Relaxed structures from a DFT study of Ge on As's site at the As core of the 30° Shockley partial in GaAs (F-43m)

They can include metastable forms and reference structures, such as a clean host or a free molecule. Learned potentials proposed many of the starting structures, and made any amorphous part.

The defect in the dipole's cell (As287Ga288Ge, charge -1), relaxed in r2SCAN:
576
Lattice="21.4436 -19.6645 0.9696 20.3312 19.6645 -0.8532 0 0 16.0337" pbc="T T T"
As 12.494 9.411 -0.361
Ga 28.726 10.218 -0.284
As 17.194 6.134 -0.184
As 24.15 6.122 -0.152
Ga 19.514 6.943 -0.152
Ga 26.457 6.936 -0.205
As 19.489 9.396 -0.164
As 26.427 9.385 -0.209
Ga 14.829 10.218 -0.234
Ga 21.807 10.211 -0.159
As 14.856 12.678 -0.206
Ga 24.12 13.486 -0.154
As 21.911 2.852 -0.072
Ga 17.255 3.682 -0.118
Ga 24.216 3.67 -0.098
As 21.809 12.665 -0.124
Ga 17.189 13.49 -0.133
As 24.145 15.939 -0.082
Ga 22.022 0.4 0.045
As 17.255 15.945 -0.047
Ga 19.588 16.778 -0.023
As 12.966 -0.456 0.143
Ga 15.209 0.412 0.054
Ga 26.859 -2.857 0.237
Ga 12.981 -2.917 0.289
As 29.293 -6.933 0.402
As 31.643 -3.583 0.395
Ga 10.729 -6.303 0.47
Ga 31.623 -6.065 0.495
As 10.753 -3.895 0.475
As 8.396 -7.018 0.599
Ga 6.112 -2.891 0.709
Ga 34.001 -2.807 0.86
As 6.161 -0.417 0.852
Ga 3.915 0.43 0.952
As 41.224 -0.423 1.097
Ga 38.937 0.41 1.161
As 4.224 2.881 1.202
As 34.162 -0.365 1.278
Ga 6.586 3.688 1.266
As 6.635 6.148 1.373
Ga 34.491 3.745 1.505
As 34.528 6.188 1.535
Ga 8.98 6.931 1.556
Ga 11.327 10.256 1.617
As 11.425 2.809 1.682
As 32.191 2.993 1.674
As 13.688 6.132 1.721
Ga 29.911 6.991 1.672
As 29.895 9.428 1.695
As 9.59 -0.627 1.789
Ga 13.738 3.673 1.798
Ga 27.679 3.678 1.85
As 27.622 6.133 1.79
Ga 16.015 6.947 1.805
As 16.001 9.403 1.784
As 22.962 9.39 1.842
Ga 18.326 10.215 1.838
Ga 25.273 10.204 1.803
As 25.265 12.654 1.833
As 18.431 2.858 1.91
As 25.381 2.856 1.91
Ga 20.743 3.672 1.92
As 20.679 6.124 1.861
Ga 22.992 6.938 1.852
As 18.342 12.671 1.874
Ga 20.664 13.49 1.891
As 23.217 -0.419 2.048
As 30.041 -0.408 1.954
Ga 25.518 0.403 2.009
As 20.715 15.945 1.975
Ga 23.034 16.777 1.952
As 16.278 -0.415 2.114
Ga 11.768 0.395 2.082
Ga 18.573 0.409 2.07
As 18.732 -16.789 2.209
Ga 21.047 -15.96 2.174
As 21.041 -3.684 2.191
Ga 16.407 -2.868 2.217
Ga 23.353 -2.869 2.192
As 21.108 -13.503 2.253
Ga 16.501 -12.671 2.312
Ga 23.429 -12.682 2.264
As 16.503 -10.22 2.335
As 23.449 -10.225 2.292
Ga 18.812 -9.406 2.291
Ga 25.774 -9.412 2.334
As 18.789 -6.953 2.274
As 25.766 -6.954 2.307
Ga 21.1 -6.137 2.258
As 14.116 -3.706 2.306
As 28.05 -3.677 2.285
Ga 30.372 -2.821 2.321
Ga 14.156 -6.159 2.352
Ga 28.091 -6.133 2.378
Ga 9.559 -3.014 2.414
Ga 32.169 0.653 2.375
As 30.448 -10.256 2.484
Ga 11.878 -9.443 2.466
As 11.863 -7.002 2.494
As 32.793 -6.932 2.535
Ga 7.238 -6.2 2.613
As 7.252 -3.757 2.666
Ga 7.495 0.407 2.747
Ga 35.135 -6.149 2.756
As 35.191 -3.691 2.842
Ga 37.549 -2.889 2.936
As 2.837 -0.423 2.968
Ga 0.554 0.417 3.033
As 37.789 -0.436 3.146
Ga 35.507 0.365 3.244
As 7.795 2.826 3.263
As 35.618 2.855 3.46
Ga 10.166 3.584 3.609
As 10.162 6.072 3.594
Ga 33.381 6.987 3.56
As 12.493 9.407 3.649
Ga 31.085 3.843 3.689
As 31.053 6.257 3.679
Ga 12.489 6.931 3.699
Ga 28.739 10.222 3.718
As 14.926 2.854 3.846
As 28.841 2.86 3.841
As 17.189 6.127 3.826
Ga 26.465 6.948 3.8
As 19.491 9.395 3.844
As 26.433 9.399 3.797
Ga 14.826 10.222 3.776
As 14.847 12.684 3.806
As 21.916 2.855 3.934
Ga 17.25 3.672 3.895
Ga 24.218 3.672 3.908
As 24.159 6.125 3.854
Ga 19.511 6.94 3.858
Ga 21.809 10.213 3.85
As 21.819 12.668 3.884
Ga 17.181 13.49 3.881
Ga 24.135 13.49 3.856
As 24.184 15.947 3.928
Ga 22.059 0.404 4.043
Ga 28.912 0.38 3.979
As 17.236 15.945 3.973
Ga 19.567 16.775 3.993
As 19.766 -0.416 4.064
As 26.625 -0.421 4.057
Ga 15.059 0.409 4.09
As 22.188 -16.784 4.173
Ga 17.581 -15.965 4.231
Ga 24.521 -15.958 4.182
As 17.577 -3.69 4.218
As 24.528 -3.69 4.221
Ga 19.877 -2.868 4.186
As 12.741 -0.437 4.201
As 17.641 -13.506 4.299
As 24.585 -13.499 4.27
Ga 19.952 -12.685 4.265
Ga 26.917 -12.684 4.334
As 19.965 -10.227 4.293
Ga 22.282 -9.409 4.292
As 15.329 -6.965 4.341
As 22.264 -6.954 4.273
Ga 17.631 -6.142 4.28
Ga 24.584 -6.143 4.296
Ga 12.941 -2.887 4.301
Ga 26.847 -2.865 4.254
As 13.052 -10.243 4.437
As 26.949 -10.221 4.353
Ga 15.351 -9.413 4.351
As 29.297 -6.931 4.409
As 31.658 -3.582 4.399
Ga 29.283 -9.406 4.461
Ga 10.674 -6.147 4.487
Ga 31.628 -6.065 4.5
As 10.641 -3.671 4.502
As 8.386 -6.996 4.603
Ga 6.175 -2.904 4.72
As 6.417 -0.441 4.813
Ga 34.04 -2.845 4.853
Ga 4.091 0.411 4.936
Ga 32.254 0.648 4.859
As 41.155 -0.424 5.127
Ga 38.868 0.413 5.202
As 4.251 2.871 5.204
As 34.377 -0.432 5.274
Ga 6.601 3.673 5.265
As 6.645 6.138 5.368
Ga 34.512 3.751 5.484
As 34.536 6.192 5.544
As 32.229 2.972 5.638
Ga 8.985 6.929 5.56
Ga 11.326 10.257 5.625
As 11.384 2.785 5.715
As 13.675 6.114 5.735
Ga 29.905 7.002 5.709
As 29.892 9.436 5.712
Ga 13.719 3.649 5.816
Ga 27.67 3.683 5.828
As 27.617 6.137 5.798
Ga 16.007 6.937 5.814
As 15.997 9.396 5.79
Ga 18.325 10.209 5.845
Ga 25.271 10.2 5.813
As 25.259 12.648 5.85
As 30.241 -0.351 5.947
As 18.437 2.858 5.917
As 25.374 2.856 5.919
Ga 20.747 3.672 5.927
As 20.681 6.124 5.868
Ga 22.994 6.936 5.858
As 22.961 9.388 5.85
As 18.344 12.665 5.878
Ga 20.666 13.488 5.897
Ga 18.593 0.409 6.043
Ga 25.481 0.403 6.047
As 20.721 15.943 5.974
Ga 23.04 16.782 5.953
As 16.305 -0.421 6.063
As 23.191 -0.421 6.076
As 18.719 -16.787 6.221
Ga 21.037 -15.959 6.188
As 21.038 -3.685 6.206
Ga 16.41 -2.873 6.211
Ga 23.348 -2.871 6.205
As 21.103 -13.501 6.262
Ga 16.506 -12.668 6.319
Ga 23.424 -12.679 6.273
As 16.504 -10.218 6.349
As 23.45 -10.221 6.299
Ga 18.812 -9.405 6.303
Ga 25.776 -9.404 6.344
As 18.787 -6.952 6.289
As 25.773 -6.945 6.315
Ga 14.162 -6.163 6.346
Ga 21.097 -6.138 6.271
As 14.12 -3.711 6.286
As 28.073 -3.658 6.289
Ga 30.4 -2.784 6.319
Ga 11.625 0.382 6.269
Ga 11.878 -9.447 6.441
As 11.867 -7.007 6.437
Ga 28.103 -6.119 6.385
As 30.449 -10.258 6.491
As 32.789 -6.932 6.546
Ga 7.232 -6.213 6.633
Ga 9.524 -3.011 6.621
As 7.226 -3.776 6.715
Ga 35.129 -6.147 6.776
As 35.175 -3.688 6.878
As 2.875 -0.417 6.915
Ga 7.347 0.429 6.94
Ga 37.527 -2.878 6.957
Ga 0.586 0.417 6.991
As 9.52 -0.616 7.236
As 37.703 -0.418 7.199
Ga 35.41 0.443 7.333
As 7.757 2.851 7.293
As 35.601 2.901 7.48
Ga 10.144 3.598 7.635
As 10.152 6.081 7.607
Ga 33.373 6.993 7.568
Ga 31.086 3.727 7.675
As 31.071 6.178 7.677
Ga 12.484 6.933 7.709
As 12.493 9.408 7.657
Ga 28.726 10.22 7.727
As 28.813 2.885 7.839
As 17.194 6.134 7.833
Ga 26.457 6.936 7.811
As 26.427 9.386 7.807
Ga 14.828 10.216 7.783
As 14.855 12.676 7.811
Ga 28.998 0.441 7.912
As 14.946 2.853 7.853
As 21.911 2.852 7.946
Ga 17.257 3.682 7.899
Ga 24.216 3.671 7.919
As 24.151 6.122 7.865
Ga 19.514 6.943 7.866
As 19.489 9.396 7.853
Ga 21.806 10.21 7.859
As 21.808 12.663 7.895
Ga 17.188 13.488 7.885
Ga 24.119 13.483 7.869
As 24.142 15.935 7.944
As 26.698 -0.409 8.033
As 17.253 15.943 7.969
Ga 19.586 16.777 7.998
As 19.722 -0.415 8.084
Ga 15.211 0.413 8.071
Ga 22.023 0.4 8.063
As 22.196 -16.785 8.174
Ga 17.582 -15.96 8.247
Ga 24.53 -15.962 8.19
As 17.559 -3.685 8.231
As 24.539 -3.682 8.227
Ga 19.863 -2.866 8.196
As 12.969 -0.457 8.158
As 17.64 -13.502 8.31
As 24.589 -13.502 8.27
Ga 19.952 -12.683 8.276
Ga 26.922 -12.693 8.336
As 19.969 -10.226 8.302
Ga 22.285 -9.408 8.3
As 22.271 -6.952 8.28
Ga 17.617 -6.139 8.291
Ga 24.591 -6.137 8.303
Ga 12.983 -2.918 8.304
Ga 26.859 -2.857 8.254
As 13.029 -10.222 8.448
As 26.95 -10.227 8.358
Ga 15.338 -9.412 8.361
As 15.312 -6.96 8.354
As 29.293 -6.934 8.418
As 31.642 -3.584 8.411
Ga 29.283 -9.409 8.468
Ga 10.73 -6.304 8.485
Ga 31.622 -6.066 8.511
As 10.755 -3.896 8.494
As 8.396 -7.016 8.608
Ga 6.108 -2.894 8.742
Ga 34 -2.807 8.877
As 6.159 -0.423 8.872
Ga 3.915 0.427 8.992
As 41.217 -0.424 9.111
Ga 38.933 0.41 9.173
As 4.226 2.878 9.227
As 34.162 -0.365 9.295
Ga 6.588 3.687 9.296
As 6.634 6.149 9.386
Ga 34.49 3.746 9.522
As 34.528 6.188 9.553
Ga 8.979 6.931 9.575
Ga 11.326 10.256 9.634
As 11.422 2.806 9.704
As 32.191 2.994 9.691
As 13.686 6.13 9.739
Ga 29.909 6.995 9.688
As 29.892 9.433 9.71
As 9.568 -0.616 9.761
Ga 13.733 3.672 9.815
As 27.622 6.134 9.807
Ga 16.013 6.945 9.822
As 16 9.402 9.801
Ga 25.271 10.204 9.82
As 18.43 2.857 9.928
As 25.381 2.856 9.927
Ga 20.742 3.671 9.937
Ga 27.679 3.679 9.866
As 20.678 6.123 9.879
Ga 22.991 6.937 9.869
As 22.961 9.388 9.859
Ga 18.325 10.214 9.855
As 18.34 12.67 9.891
As 25.265 12.65 9.852
Ga 20.661 13.49 9.911
As 30.041 -0.408 9.971
Ga 25.518 0.404 10.026
As 20.715 15.943 9.993
Ga 23.034 16.781 9.984
As 16.273 -0.415 10.133
As 23.217 -0.419 10.066
Ga 11.75 0.385 10.089
Ga 18.57 0.408 10.088
As 18.732 -16.79 10.225
Ga 21.047 -15.961 10.195
As 21.041 -3.684 10.209
Ga 16.403 -2.868 10.235
Ga 23.353 -2.869 10.21
As 21.109 -13.503 10.269
Ga 16.5 -12.67 10.329
Ga 23.429 -12.684 10.28
As 23.449 -10.226 10.306
Ga 18.812 -9.406 10.309
As 18.788 -6.953 10.292
As 25.766 -6.954 10.324
Ga 21.1 -6.137 10.275
As 14.112 -3.703 10.326
As 28.05 -3.677 10.301
Ga 30.372 -2.82 10.337
As 16.503 -10.22 10.353
Ga 25.774 -9.412 10.351
Ga 14.152 -6.156 10.37
Ga 28.092 -6.133 10.395
Ga 9.54 -3.003 10.419
Ga 32.17 0.653 10.392
As 30.448 -10.255 10.501
Ga 11.876 -9.439 10.484
As 11.859 -6.997 10.514
As 32.793 -6.932 10.552
Ga 7.237 -6.2 10.624
As 7.245 -3.771 10.69
Ga 35.135 -6.148 10.773
Ga 7.498 0.379 10.809
As 35.191 -3.691 10.859
Ga 37.549 -2.889 10.953
As 2.826 -0.42 10.998
Ga 0.551 0.416 11.044
As 37.791 -0.436 11.162
Ga 35.509 0.365 11.26
As 7.798 2.827 11.273
As 35.618 2.855 11.476
Ga 10.152 3.591 11.623
As 10.165 6.078 11.612
Ga 33.38 6.989 11.577
Ga 31.084 3.846 11.706
As 31.051 6.26 11.696
Ga 12.489 6.935 11.716
As 12.495 9.41 11.666
Ga 28.738 10.226 11.735
As 17.186 6.124 11.843
Ga 26.465 6.949 11.817
As 26.432 9.399 11.814
Ga 14.826 10.223 11.793
As 14.848 12.685 11.823
As 14.92 2.853 11.863
As 28.841 2.861 11.858
Ga 17.245 3.67 11.912
Ga 24.218 3.672 11.925
As 24.158 6.125 11.871
Ga 19.508 6.938 11.875
As 19.487 9.392 11.861
Ga 21.805 10.209 11.867
As 21.815 12.662 11.901
Ga 17.181 13.491 11.898
Ga 24.128 13.49 11.873
As 24.195 15.934 11.945
Ga 28.912 0.381 11.996
As 21.915 2.854 11.951
As 17.237 15.946 11.99
Ga 19.568 16.776 12.011
As 19.764 -0.417 12.082
As 26.626 -0.421 12.074
Ga 15.044 0.408 12.106
Ga 22.058 0.404 12.06
As 22.189 -16.785 12.19
Ga 17.581 -15.966 12.248
Ga 24.523 -15.954 12.21
As 17.574 -3.69 12.236
As 24.529 -3.69 12.238
Ga 19.875 -2.868 12.203
As 12.722 -0.434 12.218
As 17.642 -13.506 12.316
As 24.586 -13.495 12.285
Ga 19.953 -12.685 12.282
As 19.966 -10.227 12.31
Ga 22.283 -9.41 12.308
As 22.265 -6.955 12.289
Ga 17.629 -6.141 12.297
Ga 24.585 -6.143 12.313
Ga 12.927 -2.883 12.317
Ga 26.847 -2.865 12.27
Ga 26.919 -12.684 12.353
As 26.95 -10.22 12.369
Ga 15.349 -9.412 12.368
As 15.326 -6.963 12.358
As 29.298 -6.93 12.426
As 31.659 -3.581 12.416
As 13.05 -10.241 12.455
Ga 29.284 -9.404 12.478
Ga 10.664 -6.132 12.504
Ga 31.629 -6.064 12.517
As 10.624 -3.654 12.517
As 8.381 -6.995 12.619
Ga 6.176 -2.856 12.74
Ge 6.434 -0.447 12.826
Ga 34.041 -2.844 12.87
Ga 4.156 0.403 12.94
Ga 32.256 0.649 12.876
As 41.156 -0.423 13.144
Ga 38.871 0.412 13.219
As 4.246 2.876 13.226
As 34.38 -0.431 13.291
Ga 6.601 3.669 13.28
As 6.647 6.138 13.385
Ga 34.512 3.751 13.501
As 34.536 6.192 13.56
Ga 8.983 6.933 13.575
Ga 11.327 10.259 13.642
As 11.375 2.783 13.73
As 32.229 2.973 13.654
Ga 29.904 7.004 13.726
As 29.89 9.439 13.73
Ga 13.709 3.647 13.832
Ga 27.67 3.683 13.845
As 13.674 6.113 13.751
As 27.617 6.138 13.815
Ga 16.004 6.936 13.83
As 15.997 9.395 13.807
Ga 25.269 10.199 13.831
As 18.435 2.857 13.933
As 25.374 2.856 13.936
Ga 20.745 3.671 13.944
As 20.68 6.123 13.885
Ga 22.992 6.935 13.875
As 22.96 9.386 13.867
Ga 18.324 10.21 13.861
As 25.259 12.644 13.865
As 18.344 12.666 13.895
Ga 20.666 13.491 13.911
As 30.242 -0.35 13.964
As 20.726 15.945 13.989
Ga 23.046 16.792 13.955
As 16.298 -0.421 14.077
As 23.19 -0.422 14.092
Ga 18.588 0.408 14.058
Ga 25.48 0.403 14.064
As 18.719 -16.788 14.238
Ga 21.038 -15.96 14.205
As 21.038 -3.686 14.223
Ga 16.404 -2.873 14.227
Ga 23.348 -2.872 14.222
As 21.105 -13.501 14.279
Ga 16.506 -12.668 14.335
Ga 23.426 -12.677 14.289
As 23.451 -10.22 14.316
Ga 18.813 -9.405 14.32
As 18.786 -6.952 14.305
As 25.775 -6.945 14.332
Ga 21.098 -6.139 14.287
As 14.113 -3.708 14.301
As 28.074 -3.657 14.306
Ga 30.401 -2.783 14.336
Ga 11.601 0.375 14.297
As 16.504 -10.218 14.365
Ga 25.777 -9.405 14.361
Ga 14.157 -6.16 14.363
Ga 28.104 -6.119 14.402
As 30.45 -10.254 14.507
Ga 11.876 -9.442 14.458
As 11.862 -7.002 14.452
As 32.79 -6.929 14.563
Ga 9.506 -2.995 14.649
Ga 7.232 -6.216 14.658
As 7.219 -3.791 14.726
Ga 35.131 -6.145 14.793
As 35.176 -3.687 14.895
As 2.877 -0.405 14.911
Ga 7.331 0.435 14.911
Ga 37.529 -2.877 14.974
Ga 0.594 0.417 15.01
As 37.707 -0.418 15.218
As 9.498 -0.604 15.298
As 7.762 2.851 15.318
Ga 35.414 0.443 15.351
As 35.602 2.901 15.497
Ga 10.135 3.606 15.647
As 10.155 6.087 15.622
Ga 33.373 6.993 15.583
Ga 31.086 3.727 15.691
As 31.071 6.178 15.693
Ga 12.485 6.936 15.725
Ga 28.999 0.44 15.929
As 14.944 2.852 15.868
As 28.813 2.885 15.856
As 26.698 -0.409 16.05
As 19.721 -0.415 16.099
As 22.198 -16.784 16.19
Ga 24.529 -15.951 16.196
As 17.558 -3.685 16.245
As 24.539 -3.682 16.243
Ga 19.862 -2.867 16.212
Ga 17.582 -15.961 16.263
As 17.641 -13.502 16.327
As 24.589 -13.494 16.29
Ga 19.953 -12.683 16.292
As 19.97 -10.226 16.319
Ga 22.286 -9.408 16.317
As 22.271 -6.952 16.297
Ga 17.617 -6.139 16.307
Ga 24.591 -6.137 16.32
Ga 26.925 -12.693 16.351
As 26.951 -10.227 16.376
Ga 15.338 -9.412 16.377
As 15.311 -6.96 16.368
As 13.029 -10.222 16.462
Ga 29.283 -9.408 16.484
